First-principles data

ωB97M-V//r2SCAN+rVV10 gives the reaction O-H* + O-Si(SiCl3)Cl2* → (O)2Si(SiCl3)Cl* + HCl (later ligand exchange; following O-H* + Si2Cl6 → O-Si(SiCl3)Cl2* + HCl; the grafted Si is bonded to one O of the surface; SiCl3 = trichlorosilyl) on amorphous SiO2 with 4.1 OH per nm² (1.45 nm² cell) (remark: r2SCAN+rVV10 missed its lab check on barriers; may be largely strain; one patch of a glass that a learned potential made) an energy barrier of 1.68 eV and a reverse activation energy from the adsorbed products of 0.94 eV.

rev-vdW-DF2//r2SCAN+rVV10 gives the reaction imidazole → N2C3H3* + H* (by N-H scission) on bare Cu(111) (0.88 nm² cell) (remark: r2SCAN+rVV10 missed its lab check on barriers) a transition-state energy relative to the adsorbed state of 1.40 eV and a transition-state energy relative to the separated reactants of 0.58 eV.

rev-vdW-DF2//r2SCAN+rVV10 gives the etch step CF4(g) → CF3 (on 3 Ti) + F (on 3 Ti) (CF4 breaking its C-F bond) on bare Ti(0001) (1.19 nm² cell) (remark: not checked against measurements; its electronic state is in doubt; r2SCAN+rVV10's magnetism here may be an artefact) an intrinsic barrier from the adsorbed state of 0.58 eV, a transition-state energy relative to the separated reactants of 0.47 eV, a reverse barrier of 4.01 eV and an overall activation energy, taken as the largest climb from any state to a later one of 0.58 eV.

r2SCAN+rVV10 predicts that the etch step (*Si)2(*SiH)SiF + H2O(g) → (*Si)2SiF(OH) + *SiH2 (H2O breaking the Si-Si dimer bond) on Si(100) 2×1 with both atoms of every dimer bearing one H (1.18 nm² cell) (remark: this method missed its lab check on barriers) has an intrinsic barrier from the adsorbed state of 1.09 eV, a transition-state energy relative to the separated reactants of 0.80 eV, a reverse barrier of 1.95 eV and an overall activation energy, taken as the largest climb from any state to a later one of 1.09 eV.